When the point defect Al_Si in beta-SiC (minimum-energy configuration at every charge state) is calculated with hybrid DFT (HSE06) (remark: not checked against measurements), the (0/-1) charge transition level above the VBM at -1.5% hydrostatic volume change is 0.210 eV, the (0/-1) charge transition level above the VBM at +1.5% hydrostatic volume change is 0.206 eV, the Ev-referenced 0/-1 charge-state transition energy at -2% biaxial strain in the (001) plane, most favourable orientation is 0.195 eV, the Ev-referenced 0/-1 charge-state transition energy at +2% biaxial strain in the (001) plane, most favourable orientation is 0.101 eV, the ε(0/-1) − E_VBM for the lowest-energy orientation under [110] uniaxial stress at -1% strain is 0.178 eV and the ε(0/-1) − E_VBM for the lowest-energy orientation under [110] uniaxial stress at +1% strain is 0.188 eV.
When the C_O-Si_Hf complex in HfO2 (Pca21) (minimum-energy configuration at every charge state) is calculated with hybrid DFT (HSE06) (remark: the supercell may bias an open shell's anisotropy; not checked against measurements), the (+1/-2) charge transition level above the VBM at -1.5% hydrostatic volume change is 3.618 eV, the (+1/-2) charge transition level above the VBM at +1.5% hydrostatic volume change is 3.546 eV, the ε(+1/-2) − E_VBM at -2% biaxial (001) strain is 3.485 eV, the ε(+1/-2) − E_VBM at +2% biaxial (001) strain is 3.634 eV, the defect level E(+1/-2) − Ev, uniaxially stressed along [100] to -1% strain is 3.550 eV and the defect level E(+1/-2) − Ev, uniaxially stressed along [100] to +1% strain is 3.607 eV.